First-principles data

[DFT (PBEsol)] Ni3 Rh1 Ta2 [R-3m]: compression modulus = 256 GPa
[rev-vdW-DF2] Br1 H6 I1 S2 [R3m]: compression modulus = 14 GPa
[hybrid DFT (HSE06)] Sr2Mg5Ga3 [Amm2]: compression modulus = 37 GPa
[WC] In2 S3 Y1 [P-3m1]: compression modulus = 52 GPa
[MACE-MPA-0 (machine-learned potential)] K2 Nb1 O6 Ru1 [P4/mmm]: compression modulus = 160 GPa
[PET-MAD-S 1.6 (machine-learned potential)] HfNF [R-3m]: compression modulus = 196 GPa
[PET-OMat-S (machine-learned potential)] O4 Si1 Ti1 [P2/c]: compression modulus = 245 GPa
[SevenNet-0 (machine-learned potential)] Ag2 Au1 Sc1 [P4mm]: compression modulus = 92 GPa
[DFT (PBEsol)] C1 Sc3 [R-3m]: compression modulus = 72 GPa
[rigid-ion Morse (force field)] Ba7CaO8 [P-6m2]: compression modulus = 59 GPa
[DFT (r2SCAN)] MgPt3O6 [Cmmm]: compression modulus = 211 GPa
[DFT (PBEsol)] Pt1 S1 Si1 [Pca21]: compression modulus = 165 GPa